First-principles data

| crystal | symmetry | case | theory | remark | result |
|---|---|---|---|---|---|
| Ti₂TaSn | Cmcm | - | optPBE-vdW | - | density of electronic states g(E) within roughly 0.2 eV on either side of the Fermi level 0.899 states/eV per atom |
| Ba2IrZnO6 | Fm-3m | +2% biaxial strain in the (001) plane, other dimensions held | PBEsol | not the ground state; doubtful: two programs disagree under PBEsol | density of electronic states g(E) within roughly 0.2 eV on either side of the Fermi level 0.348 states/eV per atom; spin polarization near the Fermi level 39.52 % |
| Ta₄Ru₃ | P6/mmm | - | r²SCAN | - | density of electronic states g(E) within roughly 0.2 eV on either side of the Fermi level 1.399 states/eV per atom |
| ZrV₂S₄Se₂ | P3̄m1 | -0.75% equibiaxial strain in (0001) | rVV10 | - | density of electronic states g(E) within roughly 0.2 eV on either side of the Fermi level 0.416 states/eV per atom; spin polarization near the Fermi level 75.40 %; highest spin magnetic moment among all atomic sites 1.092 Bohr magnetons; total energy per atom referenced to zero strain 0.932 meV/atom; average in-plane stress (tensile positive) -1.041 GPa |
| W5Cu | P4/mmm | - | TM | - | density of electronic states g(E) within roughly 0.2 eV on either side of the Fermi level 0.565 states/eV per atom |
| MgGa4 | I4/m | - | LDA | - | density of electronic states g(E) within roughly 0.2 eV on either side of the Fermi level 0.414 states/eV per atom |
| TaIrRhIn | I4̄m2 | - | PBEsol | - | density of electronic states g(E) within roughly 0.2 eV on either side of the Fermi level 0.407 states/eV per atom; mean carrier speed at the Fermi energy 2.975 10⁵ m/s; Voigt–Reuss–Hill shear modulus 92.25 GPa; Young's modulus E in the Hill approximation 245.6 GPa; C11 308.2 GPa; C12 206.9 GPa |
| Ta₂NbCN₂ | Pm | [100]–[010] shear strain: +1.5% | PBEsol | - | density of electronic states g(E) within roughly 0.2 eV on either side of the Fermi level 0.228 states/eV per atom; total energy per atom referenced to zero strain 1.220 meV/atom; σ_shear 2.287 GPa |
| YPd | Cmcm | - | HSEsol | - | density of electronic states g(E) within roughly 0.2 eV on either side of the Fermi level 0.522 states/eV per atom; mean carrier speed at the Fermi energy 5.606 10⁵ m/s |
| Ta₂Pd | P4/nmm | - | PBEsol | - | density of electronic states g(E) within roughly 0.2 eV on either side of the Fermi level 0.806 states/eV per atom; Voigt–Reuss–Hill shear modulus 74.98 GPa; Young's modulus E in the Hill approximation 201.7 GPa; C11 282.3 GPa; C12 196.6 GPa; C13 176.8 GPa |
| Zr₃Ti₃Zn₂Si | P6̄2m | - | HSE06 | - | density of electronic states g(E) within roughly 0.2 eV on either side of the Fermi level 0.820 states/eV per atom |
| Cu₂In | C2/c | - | PBEsol+D3(BJ) | - | density of electronic states g(E) within roughly 0.2 eV on either side of the Fermi level 0.284 states/eV per atom |
| Ba₂IrO₄ | I4/mmm | -1.5% axial strain along [110] at fixed cross-section | r²SCAN | - | density of electronic states g(E) within roughly 0.2 eV on either side of the Fermi level 0.487 states/eV per atom; total energy per atom referenced to zero strain 2.623 meV/atom; uniaxial stress (+ tensile, − compressive) -3.749 GPa |
| body-centered tetragonal indium | - | - | LDA | - | density of electronic states g(E) within roughly 0.2 eV on either side of the Fermi level 0.410 states/eV per atom; mean carrier speed at the Fermi energy 16.21 10⁵ m/s |
| zirconium ditelluride (ZrTe₂) | R3̄m | -1.2% axial strain in the [112̄0] direction | vdW-DF3-opt2 | - | density of electronic states g(E) within roughly 0.2 eV on either side of the Fermi level 0.322 states/eV per atom; mean carrier speed at the Fermi energy 5.279 10⁵ m/s; total energy per atom referenced to zero strain 0.781 meV/atom; uniaxial stress (+ tensile, − compressive) -0.738 GPa |
| NiAl₄Si | P4/mmm | lattice parameters set to PtAl₄Si values | HSE06 | - | density of electronic states g(E) within roughly 0.2 eV on either side of the Fermi level 0.221 states/eV per atom |
| Mg₂NbRh₄In | P4/mmm | - | rVV10 | doubtful: the average over energy may be far from the value at the Fermi level itself, and can even change the other way | density of electronic states g(E) within roughly 0.2 eV on either side of the Fermi level 0.295 states/eV per atom |
| In₂GaBBi₂Sb₂ | Pmm2 | - | r²SCAN | - | density of electronic states g(E) within roughly 0.2 eV on either side of the Fermi level 0.085 states/eV per atom |
| Ti₂CAs | P6₃/mmc | - | LDA | - | density of electronic states g(E) within roughly 0.2 eV on either side of the Fermi level 0.564 states/eV per atom |
| CoNi₃Al₂ | P2/m | - | PBEsol | - | density of electronic states g(E) within roughly 0.2 eV on either side of the Fermi level 0.826 states/eV per atom; spin polarization near the Fermi level -34.10 %; highest spin magnetic moment among all atomic sites 1.362 Bohr magnetons |
| TiW₂Nb₃C₃ | R3 | - | HSE06 | - | density of electronic states g(E) within roughly 0.2 eV on either side of the Fermi level 0.338 states/eV per atom |
| Zr₃S₂Se₄ | P3̄m1 | lattice parameters set to Pt₃S₂Se₄ values | rVV10 | - | density of electronic states g(E) within roughly 0.2 eV on either side of the Fermi level 0.166 states/eV per atom |
| Nb₃Al₅ | Pmmm | - | PBEsol | - | density of electronic states g(E) within roughly 0.2 eV on either side of the Fermi level 0.552 states/eV per atom; Voigt–Reuss–Hill shear modulus 73.74 GPa; Young's modulus E in the Hill approximation 188.3 GPa; VRH Poisson's ratio 0.277; longitudinal wave velocity of the polycrystalline aggregate 6.687 km s⁻¹; transverse acoustic velocity v_T in polycrystalline form 3.713 km s⁻¹ |
| V2PdN | R3m | - | HSE06 | - | density of electronic states g(E) within roughly 0.2 eV on either side of the Fermi level 0.421 states/eV per atom; mean carrier speed at the Fermi energy 4.213 10⁵ m/s |
| Sc₃NiCu₂ | Cmmm | at 6 GPa | v2-sregTM | - | density of electronic states g(E) within roughly 0.2 eV on either side of the Fermi level 0.658 states/eV per atom |
| MAX-phase Ti₂AlN | - | (0001) biaxial strain, ε_∥ = +1%, ε_⊥ = 0 | MS-B86bl | - | density of electronic states g(E) within roughly 0.2 eV on either side of the Fermi level 0.453 states/eV per atom; total energy per atom referenced to zero strain 3.011 meV/atom; average in-plane stress (tensile positive) 3.661 GPa |
| Ca3AlO | Pm-3m | +1% uniaxial strain along [110], other dimensions held | LDA | - | density of electronic states g(E) within roughly 0.2 eV on either side of the Fermi level 0.737 states/eV per atom; total energy per atom referenced to zero strain 0.703 meV/atom; uniaxial stress (+ tensile, − compressive) 1.097 GPa |
| ordered Zr₀.₂₅Ti₀.₇₅B | Pmm2 | - | HSE06 | - | density of electronic states g(E) within roughly 0.2 eV on either side of the Fermi level 0.439 states/eV per atom |
| CaNiCN | P4/nmm | - | PBEsol | - | density of electronic states g(E) within roughly 0.2 eV on either side of the Fermi level 0.327 states/eV per atom; Voigt–Reuss–Hill shear modulus 82.27 GPa; Young's modulus E in the Hill approximation 210.4 GPa; C11 237.3 GPa; C12 156.2 GPa; C13 78.42 GPa |
| VMoS₂Se₂ | P6̄m2 | - | rSCAN | - | density of electronic states g(E) within roughly 0.2 eV on either side of the Fermi level 0.282 states/eV per atom; spin polarization near the Fermi level -37.43 %; highest spin magnetic moment among all atomic sites 1.043 Bohr magnetons |
| TiNbO₄ | I4̄m2 | +2% axial strain in the [001] direction | optB88-vdW+SOC | - | density of electronic states g(E) within roughly 0.2 eV on either side of the Fermi level 0.633 states/eV per atom; highest spin magnetic moment among all atomic sites 0.455 Bohr magnetons; maximum on-site orbital magnetic moment (absolute value) 0.017 Bohr magnetons |
| ordered In₁.₅Al₀.₅Te₃ | R3 | - | LDA | - | density of electronic states g(E) within roughly 0.2 eV on either side of the Fermi level 0.115 states/eV per atom |